Computed values

Q: What does rev-vdW-DF2 give for the band of the antisymmetric C-H stretch of CH3 bonded to O (6 modes per cell) at the reacting site before the step O-Hf(OMe)3* → O-HfH(OMe)2* + H2C=O (earlier: Hf(OMe)4 monomer binds at O-H and loses OMe as MeOH) on OH-terminated α-cristobalite SiO2(101) with 4.9 single Si-OH groups per nm² (A_cell = 1.6 nm²) (remark: not checked against measurements)?
A: The infrared intensity (per cell, field normal to the surface) is 39 km/mol.

Task: estimate the GGA-PBEsol result for the band of the rock of CH3 bonded to Si (the highest in wavenumber of 3 such; 3 modes per cell) at the reacting site after the step N-H* + SiMe3(NMe2) → N-SiMe3* + HNMe2 on (10-10) face of beta-Si3N4 carrying 4.5 NH2 sites and 4.5 NH sites per nm² (A_cell = 1.3 nm²) (remark: not checked against measurements; the product may have lower forms; rough, from few k-points).
Answer: infrared intensity (per cell, summed over both in-plane directions) 250 km/mol

Q: What does GGA-PBEsol give for the band of the skeletal bend at CH bonded to two C (mixed with the C-C stretch of CH bonded to two C; skeletal bend at C bonded to two C and Si; the 2nd highest in wavenumber of 4 such; one mode per cell) at the reacting site after the step O-H* + SiPh(OMe)3 → O-SiPh(OMe)2* + MeOH on hydroxylated alpha-Al2O3 (0001) carrying 15.3 × 10¹⁴ bridging OH/cm² (A_cell = 1.4 nm²) (remark: not checked against measurements; the product may have lower forms; rough, from few k-points)?
A: The infrared intensity (per cell, summed over both in-plane directions) is 6.4 km/mol.

Task: estimate the GGA-PBEsol result for the band of the O-H stretch of OH bonded to Hf and Si (one mode per cell) at the reacting site before the step O-H* + O-HfCl3* → (O)2HfCl2* + HCl (earlier: HfCl4 binds at O-H and loses Cl as HCl) on 2×1-reconstructed (100) face of silicon with each row consisting of identically oriented OH–Si–Si–H dimers (A_cell = 1.2 nm²) (remark: not checked against measurements).
Answer: infrared intensity (per cell, field normal to the surface) 38 km/mol